| formula | space group | system | theory | remark | result |
|---|---|---|---|---|---|
| cubic Sc₆MgZnO₂ | Fm3̄m, No. 225 | - | PBEsol | - | density of states within about 0.2 eV of the Fermi level 0.474 states/eV per atom |
| trigonal HfSn₄S₄Se₆ | P3m1, No. 156 | +1% (0001) biaxial strain | r2SCAN+D3(BJ) | - | onset of strong absorption (10 per μm) 2.105 eV; reflectance at 589 nm 32.19 %; refractive index at 589 nm 3.556; extinction coefficient at 589 nm 0.468; refractive index at 193 nm 2.178; extinction coefficient at 193 nm 2.585 |
| monoclinic AlSbSe₄ | P2/m, No. 10 | - | r2SCAN+D3(BJ) | - | formation energy -0.47 eV/atom |
| monoclinic In₃GaP₂Sb₂ | Pm, No. 6 | - | MACE-MPA-0 (machine-learned potential) | - | lowest optical phonon at the zone centre (negative if imaginary) 33.45 cm⁻¹ |
| triclinic C₃H₆N₈ | P1̄, No. 2 | -1% (001) biaxial strain | r2SCAN+D4 | doubtful | hole mass (harmonic mean over directions) 2.629 m_e |
| cubic Zn₆InO₈ | Fm3̄m, No. 225 | - | r2SCAN | - | computed band gap 0.00 eV |
| triclinic Ga₆AlBN₄As₄ | P1, No. 1 | +1.5% (001) biaxial strain | r2SCAN | - | energy relative to the unstrained cell 4.840 meV/atom; mean in-plane stress, positive in tension 3.310 GPa |
| tetragonal Pt₃Ge | I4/mcm, No. 140 | external pressure of 9 GPa | PBEsol | - | computed band gap 0.00 eV |